Simulation summary

| formula | symmetry | system | method | calculated band-gap energy [eV] |
|---|---|---|---|---|
| cubic BNb₂Ru₆ | Fm3̄m | (111) surface plane, slab thickness = 4.5 Å | HSE06 | 0.00 |
| cubic CoPtZn₂ | Fm3̄m | (110) surface plane, slab thickness = 10.4 Å | HSE03 | 0.00 |
| Cs2KInCl6 | Fm-3m | (110) surface, 15.4 Å film | HSE06 | 4.85 |
| Y3PSe2 | P-3m1 | (10-10) surface, 13.8 Å film | r2SCAN | 0.00 |